DFT results

Formula, Symmetry, System, Method, Remark, Result, lab value
Rh5Ni, P-6m2, -, PET-OMat-S (machine-learned potential), -, Hill shear modulus 83.72 GPa; E_VRH 223.8 GPa; elastic tensor component C11 379.0 GPa; elastic tensor component C12 155.8 GPa; elastic tensor component C13 151.6 GPa; elastic tensor component C33 375.2 GPa, -
OsSe2 (osmium diselenide), "Pnnm, no. 58", -, GGA-PBEsol, -, "Hill shear modulus 98.10 GPa; E_VRH 245.1 GPa; Poisson's ratio νH in the Hill approximation 0.249; speed of sound (longitudinal, polycrystalline) 5.277 km/s; transverse elastic wave velocity in the polycrystal 3.050 km/s", -
Ti3MoAl8, Amm2, -, EAM (force field), -, "Hill shear modulus 21.65 GPa; E_VRH 57.67 GPa; Poisson's ratio νH in the Hill approximation 0.332; speed of sound (longitudinal, polycrystalline) 4.824 km/s; transverse elastic wave velocity in the polycrystal 2.421 km/s; elastic-constant Debye temperature TD 314.0 K", -
ScGaAl2N4, "Pm, no. 6", -, GGA-PBEsol, -, "Hill shear modulus 80.59 GPa; E_VRH 210.3 GPa; Poisson's ratio νH in the Hill approximation 0.305; speed of sound (longitudinal, polycrystalline) 8.441 km/s; transverse elastic wave velocity in the polycrystal 4.473 km/s", -
Ge5Si7, "P3m1, no. 156", -, SevenNet-l3i5 (machine-learned potential), -, Hill shear modulus 41.02 GPa; E_VRH 105.5 GPa; elastic tensor component C11 140.6 GPa; elastic tensor component C12 55.45 GPa; elastic tensor component C13 50.69 GPa; elastic tensor component C33 143.3 GPa, -
Sc7GaN8, "P2/m, no. 10", -, PET-OMat-S (machine-learned potential), -, "Hill shear modulus 132.0 GPa; E_VRH 322.6 GPa; Poisson's ratio νH in the Hill approximation 0.222; speed of sound (longitudinal, polycrystalline) 9.021 km/s; transverse elastic wave velocity in the polycrystal 5.391 km/s; elastic-constant Debye temperature TD 790.5 K", -
hexagonal La2O3, P-3m1, -, PET-OMat-S (machine-learned potential), -, Hill shear modulus 36.19 GPa; E_VRH 98.14 GPa; elastic tensor component C11 196.7 GPa; elastic tensor component C12 118.0 GPa; elastic tensor component C13 78.75 GPa; elastic tensor component C33 125.5 GPa, -
HfAu3, R-3m, -, PET-OMat-S (machine-learned potential), -, Hill shear modulus 27.11 GPa; E_VRH 76.42 GPa; elastic tensor component C11 160.3 GPa; elastic tensor component C12 130.3 GPa; elastic tensor component C13 117.1 GPa; elastic tensor component C33 225.3 GPa, -
Li2MnO2, "Immm, no. 71", -, MACE-MPA-0 (machine-learned potential), not the ground state; doubtful: it relaxed to a cell whose proportions differ from the given one's by over 8%, "Hill shear modulus 38.45 GPa; E_VRH 97.13 GPa; Poisson's ratio νH in the Hill approximation 0.263; speed of sound (longitudinal, polycrystalline) 6.239 km/s; transverse elastic wave velocity in the polycrystal 3.538 km/s; elastic-constant Debye temperature TD 528.2 K", -
Zn5SeTe4, "C2/m, no. 12", -, PET-OMAD-S (machine-learned potential), -, Hill shear modulus 27.46 GPa; E_VRH 71.37 GPa, -
wurtzite AlN, P63mc, -, DFT-LDA, -, Hill shear modulus 123.2 GPa; E_VRH 308.0 GPa; elastic tensor component C11 387.2 GPa; elastic tensor component C12 139.3 GPa; elastic tensor component C13 106.0 GPa, "shear modulus 137 GPa (ceramic, 298 K, hot-pressed), Young's modulus 345 GPa (hexagonal), C11 410 GPa (wurtzite, 300 K), C12 149 GPa (wurtzite, 298 K), C13 99 GPa"
ScTaInC, "P6_3mc, no. 186", -, PET-OMAD-S (machine-learned potential), -, Hill shear modulus 77.83 GPa; E_VRH 192.5 GPa; elastic tensor component C11 228.7 GPa; elastic tensor component C12 66.37 GPa; elastic tensor component C13 68.14 GPa; elastic tensor component C33 233.9 GPa, -
TiGe, "F-43m, no. 216", on the lattice of SnGe, r²SCAN, -, Hill shear modulus 4.62 GPa; E_VRH 13.26 GPa; elastic tensor component C11 37.88 GPa; elastic tensor component C12 31.98 GPa; elastic tensor component C44 6.24 GPa, -
Ba2SnTiO6, "Fm-3m, no. 225", at 3 GPa, r²SCAN+SOC, -, Hill shear modulus 113.3 GPa; E_VRH 281.7 GPa; elastic tensor component C11 322.7 GPa; elastic tensor component C12 112.7 GPa; elastic tensor component C44 119.2 GPa, -
PtNiAl4, "I422, no. 97", -, MACE-MPA-0 (machine-learned potential), -, Hill shear modulus 52.51 GPa; E_VRH 139.6 GPa; elastic tensor component C11 210.6 GPa; elastic tensor component C12 141.2 GPa; elastic tensor component C13 69.00 GPa; elastic tensor component C33 246.4 GPa, -
Ti3Ni3GeSi2, P-6, -, MACE-MPA-0 (machine-learned potential), -, Hill shear modulus 78.96 GPa; E_VRH 204.6 GPa; elastic tensor component C11 238.5 GPa; elastic tensor component C12 105.1 GPa; elastic tensor component C13 142.2 GPa; elastic tensor component C33 257.1 GPa, -